Calculated properties

Sc- and V-codoped o-ZrO$_2$ (Pca2₁), Sc at 3.12% and V at 3.12% of the cation sublattice, fully relaxed Zr$_{30}$ScVO$_{64}$ supercell, one special quasi-random structure | r2SCAN+rVV10 | mean anion polar displacement (fluorite reference) 0.264 Å